Ti2PdN (titanium palladium nitride) in P6_3/mmc | DFT (PBEsol) (remark: without LO-TO splitting) | top optical phonon 603 cm⁻¹